DFT results

compound & symmetry & system & method & remark & result \\
\hline
Li2PdIn & F-43m & - & GGA-PBEsol & - & average DOS within approximately ±0.4 eV of the Fermi level 0.385 states/eV per atom \\
alpha-Ta & - & neutral $\mathrm{C_{i}}$ defect, 32-atom supercell & GGA-PBEsol & - & average DOS within approximately ±0.4 eV of the Fermi level 1.103 states/eV per atom \\
face-centered cubic Pt & - & - & AM05 & - & average DOS within approximately ±0.4 eV of the Fermi level 1.504 states/eV per atom \\
Cu$_{3}$Mg$_{3}$As$_{4}$ & P$\bar{4}$3m, no. 215 & neutral $\mathrm{V_{Mg}}$ defect, 40-atom supercell & DFT-LDA & - & average DOS within approximately ±0.4 eV of the Fermi level 0.383 states/eV per atom \\
LaPt3Ga2 & P6/mmm & - & r²SCAN & - & average DOS within approximately ±0.4 eV of the Fermi level 0.356 states/eV per atom \\
NbMoAs2 & P-3m1 & - & GGA-PBEsol & - & average DOS within approximately ±0.4 eV of the Fermi level 0.467 states/eV per atom \\
Cu6GaSn & P-6m2 & Hg substituting for Ga, 1 in 6 & r²SCAN+rVV10 & - & average DOS within approximately ±0.4 eV of the Fermi level 0.273 states/eV per atom \\
SnMg$_{2}$ & P$\bar{6}$2m, no. 189 & neutral $\mathrm{V_{Mg}}$ defect (next to 6 Mg and 6 Sn), 36-atom supercell & DFT-LDA & - & average DOS within approximately ±0.4 eV of the Fermi level 0.440 states/eV per atom \\
AlInCTe & R3m, no. 160 & neutral $\mathrm{V_{Te}}$ defect, 28-atom supercell & WC & - & average DOS within approximately ±0.4 eV of the Fermi level 0.212 states/eV per atom \\
TaMoS$_{2}$Se$_{2}$ & P3m1, no. 156 & $\mathrm{P_{S}}$ defect (next to 3 Ta), 1 out of 8 & rev-vdW-DF2 & - & average DOS within approximately ±0.4 eV of the Fermi level 0.368 states/eV per atom \\
VZrS$_{4}$ & P$\bar{6}$m2, no. 187 & +1% biaxial strain in the (0001) plane & DFT-LDA & - & average DOS within approximately ±0.4 eV of the Fermi level 0.504 states/eV per atom; degree of spin polarisation around E$_{F}$ -12.57 %; maximum site-projected spin moment 0.619 Bohr magnetons \\
SnLaLiP$_{2}$ & Pmmm, no. 47 & - & GGA-PBEsol & - & average DOS within approximately ±0.4 eV of the Fermi level 0.312 states/eV per atom; polycrystalline shear modulus in the Voigt-Reuss-Hill approximation 25.45 GPa; E$_{VRH}$ 67.66 GPa; ν (Hill average) 0.329 \\
Ni$_{3}$CoSi$_{8}$ & Pmmm, no. 47 & $\mathrm{Cu_{Ni}}$ defect (site 1 of 2), 1 out of 6 & DFT-LDA & - & average DOS within approximately ±0.4 eV of the Fermi level 0.257 states/eV per atom \\
MoNb & Cmmm, no. 65 & -1.5% biaxial strain in the (100) plane & GGA-PBE & - & average DOS within approximately ±0.4 eV of the Fermi level 0.643 states/eV per atom \\
Cd$_{2}$Hg$_{2}$Lu$_{3}$Eu & P$\bar{4}$m2, no. 115 & - & GGA-PBE & - & average DOS within approximately ±0.4 eV of the Fermi level 1.237 states/eV per atom; degree of spin polarisation around E$_{F}$ 42.67 %; maximum site-projected spin moment 6.561 Bohr magnetons; energy of mixing ΔE$_{mix}$ (reference states: Eu$_{2}$HgCd and Lu$_{2}$HgCd, both in space group Fm$\bar{3}$m) 19.00 meV per atom \\
SnAgNi$_{2}$ & R$\bar{3}$m, no. 166 & $\mathrm{Cu_{Ag}}$ defect, 12.5% Cu-doped, under +1.6% (111) epitaxial strain & r²SCAN & - & average DOS within approximately ±0.4 eV of the Fermi level 0.547 states/eV per atom \\
ordered Hf$_{0.6}$Zr$_{0.4}$N & R$\bar{3}$m, no. 166 & - & DFT-LDA & - & average DOS within approximately ±0.4 eV of the Fermi level 0.315 states/eV per atom \\
WNbSe$_{4}$ & P$\bar{3}$m1, no. 164 & - & DFT-LDA & - & average DOS within approximately ±0.4 eV of the Fermi level 0.386 states/eV per atom \\
Al & I4/mmm, no. 139 & $\mathrm{Si_{Al}}$ defect, 1 out of 36 & r²SCAN & - & average DOS within approximately ±0.4 eV of the Fermi level 0.353 states/eV per atom \\
TiNbSi4 & Amm2 & neutral Ti vacancy, 30-atom cell & r²SCAN & - & average DOS within approximately ±0.4 eV of the Fermi level 0.292 states/eV per atom \\
ordered PtS$_{0.75}$Se$_{0.75}$Te$_{0.5}$ & Pm, no. 6 & - & PBE+D3(BJ) & - & average DOS within approximately ±0.4 eV of the Fermi level 0.248 states/eV per atom \\
LaPd2Sb2 & P4/nmm & neutral Sb vacancy (4-fold site), 30-atom cell & r²SCAN+rVV10 & - & average DOS within approximately ±0.4 eV of the Fermi level 0.429 states/eV per atom \\
AlGa$_{2}$N$_{2}$P & P3m1, no. 156 & - & r²SCAN & - & average DOS within approximately ±0.4 eV of the Fermi level 0.050 states/eV per atom \\
Mo$_{2}$N & P6$_{3}$/mmc, no. 194 & neutral $\mathrm{V_{Mo}}$ defect, 24-atom supercell & GGA-PBE & - & average DOS within approximately ±0.4 eV of the Fermi level 0.677 states/eV per atom \\
Ti$_{4}$WC$_{5}$ & R$\bar{3}$m, no. 166 & $\mathrm{N_{C}}$ defect (site 3 of 3), 20% N-doped & DFT-LDA & - & average DOS within approximately ±0.4 eV of the Fermi level 0.314 states/eV per atom \\
Sc$_{2}$BC$_{2}$ & I4/mmm, no. 139 & neutral $\mathrm{V_{Sc}}$ defect, 25-atom supercell & GGA-PBEsol & - & average DOS within approximately ±0.4 eV of the Fermi level 0.361 states/eV per atom \\
Mg2Cu3Zn & R-3m & - & DFT-LDA & doubtful: the average over energy may be far from the value at the Fermi level itself, and can even change the other way & average DOS within approximately ±0.4 eV of the Fermi level 0.389 states/eV per atom \\
GaIn$_{2}$Te$_{2}$Se & P3m1, no. 156 & - & optB88-vdW & - & average DOS within approximately ±0.4 eV of the Fermi level 0.414 states/eV per atom \\
TaCaO$_{3}$ & Pm$\bar{3}$m, no. 221 & neutral $\mathrm{V_{Ca}}$ defect, 40-atom supercell & GGA-PBEsol & - & average DOS within approximately ±0.4 eV of the Fermi level 0.209 states/eV per atom \\
ordered Zr$_{0.5}$Ti$_{0.5}$H & Pmmm, no. 47 & $\mathrm{Mn_{Ti}}$ defect, 1 out of 8 & GGA-PBE & - & average DOS within approximately ±0.4 eV of the Fermi level 0.581 states/eV per atom; degree of spin polarisation around E$_{F}$ -2.43 %; cell spin magnetic moment 3.171 Bohr magnetons; maximum site-projected spin moment 3.081 Bohr magnetons \\
GaSb & I$\bar{4}$m2, no. 119 & - & GGA-PBE & - & average DOS within approximately ±0.4 eV of the Fermi level 0.432 states/eV per atom \\
1T-PtSe$_{2}$ & P$\bar{3}$m1, no. 164 & $\mathrm{Bi_{Se}}$ defect, +1.6% (0001) epitaxial strain, dopant fraction 1/18 & DFT-LDA & - & average DOS within approximately ±0.4 eV of the Fermi level 0.273 states/eV per atom \\